Simulation summary

Calculations on the point defect Pb_In (site 4 of 4) in Pd2In2Bi (space group No. 156) (25% Pb doping) with r2SCAN+rVV10 yield a density of states within about 0.4 eV of the Fermi level of 0.423 states/eV per atom. With DFT (LDA), we obtain for a sheet of 1T-PtSe2 (space group P-3m1) (1 layer) an ionization potential of 6.1 eV.